DFT results

AgZn$_{5}$ (Cmmm) was studied in LDA, where its reflectance at 589 nm equals 86.54 %, its refractive index at 589 nm equals 1.062, its extinction coefficient at 589 nm equals 5.227, its refractive index at 193 nm equals 0.507 and its extinction coefficient at 193 nm equals 1.667.
Within PBEsol, Pb7SnS8 (Fm-3m) is found to have a lowest optical phonon at the zone centre (negative if imaginary) of -26.63 cm⁻¹.